Calculated properties

hybrid DFT (HSE06) predicts that HfZrTiVS8 in P2/m has a net magnetization of 0.1 μ_B/atom.